A (100)-oriented surface of Ca2AsH (space group P4/nmm) (film thickness 10.9 Å) was studied in SCAN+rVV10, where its EA equals 1.68 eV. Neutral antisite Pt on the Cu sublattice (Pt_{Cu}) in Mg4PtCu (space group I422) (48 atoms per supercell) was studied in DFT (PBEsol), where its D(E) averaged from about 0.4 eV below to about 0.4 eV above EF equals 0.384 states/eV per atom. Within DFT (PBEsol), La4Ru4AlGa (space group C2) is found to have a mean atomic volume of 21.2 Å^3/atom. Within MACE-MPA-0+D3(BJ) (machine-learned potential), Li4HfTi3Rh4Pb4 (space group P-43m) is found to have a shear modulus (VRH average) of 51.76 GPa, a VRH Young's modulus of 138.9 GPa, a highest zone-center phonon frequency of the computed cell of 433.8 cm-1, a mixing energy relative to LiHfRhPb and LiTiRhPb in the F-43m structure of 2.845 meV per atom, a ν (Hill average) of 0.342 and a polycrystalline P-wave velocity of 4.556 km/s.